Simulation summary

ordered MgGe0.5Si0.5P2 (space group I-4) by r2SCAN+D3(BJ)-ATM (remark: doubtful) -> me* 0.38 m_e
GaAlTeSSe (space group P1) by r2SCAN -> me* 0.34 m_e